DFT results

According to DFT-r2SCAN, B6 Gd1 Ni12 (Cmc21, #36) has a mean atomic volume of 10.0 Å^3/atom.
At the DFT-r2SCAN level, In1 Ru4 Sb12 (Im-3, #204) shows an interband contribution to ε2 at 0.5 eV of 48, an interband contribution to ε2 at 0.75 eV of 24, an interband contribution to ε2 at 1 eV of 12, an interband contribution to ε2 at 1.25 eV of 12, an interband contribution to ε2 at 1.5 eV of 12 and an interband contribution to ε2 at 2 eV of 17.
At the r²SCAN+rVV10 level, the 119Sn Mössbauer spectrum of As1 Sb1 Se1 Sn1 (R3m, #160) shows a chemical isomer shift of tin relative to SnO2 or CaSnO3 of 3.03 mm/s, a tin quadrupole splitting Δ of 1.29 mm/s, a tin electric field gradient (Vzz) of -15.5 ×10²¹ V/m² and a (Vxx − Vyy)/Vzz at the Sn site of 0.00.
At the DFT-r2SCAN level, Eu6 O12 Ta1 (R-3, #148) shows a mean atomic volume of 14.2 Å^3/atom.
According to r²SCAN+rVV10, ordered Ba0.75Sr0.25Br2 (I4/mmm, #139) has an electron effective mass m* of 0.71 m0.
At the DFT-r2SCAN level, In3 N3 Ta2 Zr4 (C2/c, #15) shows a ⟨q_Bader⟩(Zr) of 1.49 e, a ⟨q_Bader⟩(Ta) of 0.98 e, a ⟨q_Bader⟩(In) of -0.73 e and a ⟨q_Bader⟩(N) of -1.92 e.
At the DFT-r2SCAN level, Ag1 Ir2 Y5 (I4/mcm, #140) shows a silver electric field gradient (Vzz) of -1.49 ×10²¹ V/m² and a (Vxx − Vyy)/Vzz at the Ag site of 0.00.
At the DFT-HSE06 level, CsK4ReO6 (C2/m) shows a calculated smallest direct band-gap energy Eg,dir of 3.78 eV, a calculated energy gap including spin-orbit interaction of 3.62 eV and a calculated Eg^dir (with SOC) of 3.72 eV.
According to DFT-r2SCAN, Ca1 Y4 (I4/m, #87) has a relative change in magnetic moment per unit volumetric strain, (dM/M)/(dV/V) of 0.39 and an inverse volume compressibility of 33.6 GPa.
At the DFT-r2SCAN level, Ca5 Mg2 Ni2 (Cmce, #64) shows an average volume of calcium atoms by Bader partitioning of 17.6 Å³, an average volume of magnesium atoms by Bader partitioning of 49.4 Å³ and an average volume of nickel atoms by Bader partitioning of 33.6 Å³.
According to r²SCAN+U, F8 Mo1 Na2 Y1 (P2/m, #10) has a net spin moment of 0.00 μB per atom.
According to DFT-r2SCAN, Au1 La3 Pd8 (R3m, #160) has a ratio of absorption cross-section to particle volume for a small sphere suspended in water at wavelengths of 400 to 700 nm of 13 μm²/μm³ and a ratio of absorption cross-section to particle volume for a small sphere suspended in water at wavelengths of 700 to 1350 nm of 4.0 μm²/μm³.